{"formula": "dissociative electron attachment to gas-phase CH2=CF giving H⁻ + C2HF", "case": "parent molecule: 1-fluorovinyl radical", "xc": "r2SCAN-D4//ωB97X-D3(BJ)", "remark": "not checked against measurements", "0 K thermochemical threshold energy [eV]": 1.79}
{"formula": "gas-phase ion-pair formation e⁻ + Hf(vinyl)4 → Hf(vinyl)3⁺ + C2H3⁻ + e⁻", "xc": "r2SCAN-D4//ωB97X-D3(BJ)", "remark": "not checked against measurements", "0 K thermochemical threshold energy [eV]": 8.68}